First-principles data

PBE+D3(BJ) gives a neutral Ga vacancy defect (Vac_{Ga}) (site 2 of 2) in γ-gallium(II) selenide (space group R3m) (28-atom supercell at -1% equibiaxial strain parallel to (0001), Ga-rich growth conditions) a formation energy of 2.39 eV.
GGA-PBEsol gives a neutral Al-on-In antisite in AlIn3P4 (space group P-43m) (32-atom cell, from the pure elements) a formation energy of -0.66 eV.
PET-MAD-S 1.6 (machine-learned potential) predicts that a neutral Si vacancy defect (Vac_{Si}) (next to 3 Mo, 5 Si and 2 W) in W2MoSi6 (space group Fmmm) (27-atom simulation cell, with respect to the elemental phases) has a formation energy of 1.92 eV.
RPBE gives a neutral Si vacancy defect (Vac_{Si}) (site 1 of 8) in GeSi2 (space group P3m1) (germanium-rich, 48 atoms/cell) (remark: doubtful) a formation energy of 2.25 eV.
MACE-MPA-0 (machine-learned potential) gives a neutral Si vacancy defect (Vac_{Si}) (site 1 of 2) in HfZrSi2O8 (space group I-4m2) (36-atom simulation cell, with respect to the elemental phases) a formation energy of 14.38 eV.
GGA-PBE gives neutral Te on the As site (Te_{As}) in Ge2As2Te5 (space group P-3m1) (36-atom simulation cell, with respect to the elemental phases) (remark: doubtful: it includes the strain energy of another functional's geometry) a formation energy of 0.66 eV.
GGA-PBEsol predicts that a neutral O vacancy defect (Vac_{O}) (next to 3 Al and 1 Mg) in Mg2GaAl3O8 (space group R-3m) (28-atom simulation cell, with respect to the elemental phases) has a formation energy of 6.72 eV.
GGA-PBEsol predicts that neutral Li at an interstitial site (Li_{i}) in Ge5Si (space group P63mc) (germanium-rich, 48 atoms/cell) (remark: doubtful: it includes the strain energy of another functional's geometry) has a formation energy of -0.23 eV.
PET-OMat-S (machine-learned potential) gives a neutral Ga vacancy (site 2 of 3) in AlGa3N4 (space group P3m1) (32-atom cell, from the pure elements) a formation energy of 6.87 eV.
GGA-PBEsol gives a neutral Sb vacancy defect (Vac_{Sb}) in MgAgAs-type LuNiSb (24-atom simulation cell, with respect to the elemental phases) a formation energy of 4.59 eV.
GGA-PBE gives neutral In on the As site (In_{As}) in InGaPAs (space group R3m) ((0001) biaxial strain ε = -0.75% (indexed on the ordered crystal's axes), 28 atoms per cell, elemental reference states) a formation energy of 2.42 eV.
revPBE+D3(BJ) predicts that a neutral As vacancy defect (Vac_{As}) (site 4 of 5) in Ga5Al2P2As5 (space group Cm) (42-atom simulation cell, with respect to the elemental phases) (remark: doubtful: it includes the strain energy of another functional's geometry) has a formation energy of 3.31 eV.